First-principles data

When scission of the In-O linkage in In(OH)2(H2O)-OZn(OH)(H2O)2, a cluster model for an oxide containing In, Ga, Zn or Sn such as IGZO or ITO, by HCl in water (microsolvated by 3 additional waters, etchant at 1 mol L⁻¹ with its components already associated, alternative to the lowest-energy path found, new group first adds to the metal) is calculated with PBE0-D3(BJ)/SMD//B3LYP-D4 (remark: this method missed its lab check; the metal has fewer neighbors than in many solids, so may react far more easily than its film; the metal may hold too few waters; ωB97M-V's barriers on metals are below measured ones; forms with a further bridge, which can be much lower, were left out), the ΔG‡ at 25 °C (maximum rise in G from the reactants or any prior minimum) is 25.6 kJ/mol. When the aqueous cleavage of the Ge-N bond of Ge(OH)3-NHGeH3 (a cluster model of germanium oxynitride) by water (3 further explicit waters, in pure water, associative path) is calculated with LC-ωPBE-D3(BJ)/SMD//B3LYP-D4 (remark: this method missed its lab check), the ΔG‡ at 25 °C (maximum rise in G from the reactants or any prior minimum) is 56.8 kJ/mol and the log10 of the reaction rate per bond in 1/s from the Eyring equation for pure water at 25 °C is 2.8. When the aqueous cleavage of the Si-Si bond of Si(OSiH3)2(SiH3)-SiH3 (a cluster model of silicon under its native oxide) by F⁻ (3 additional explicit water molecules, 1 M etchant, associative mechanism) is calculated with ωB97M-V/C-PCM//B3LYP-D4 (remark: this method missed its lab check; B3LYP-D4 and ωB97M-V disagree, so the saddle may be misplaced), the ΔG‡ at 25 °C (maximum rise in G from the reactants or any prior minimum) is 49.3 kJ/mol and the log10 of the reaction rate per bond in 1/s from the Eyring equation at 25 °C with 1 M etchant is 4.2. When Hf–O rupture in Hf(OH)3–OY(OH)2(H2O) by O–O-retaining H2O2 in aqueous medium (cluster model, doped or mixed HfO2) (pathway other than the lowest located, new ligand first coordinates at the metal center, 3 additional waters treated explicitly, 1 molar etchant) is calculated with r2SCAN-D4/SMD//B3LYP-D4 (remark: this method missed its lab check; the metal has fewer neighbors than in many solids, so may react far more easily than its film; the metal may hold too few waters; ωB97M-V's barriers on metals are below measured ones; forms with a further bridge, which can be much lower, were left out), the ΔG‡ at 25 °C (maximum rise in G from the reactants or any prior minimum) is 59.9 kJ/mol.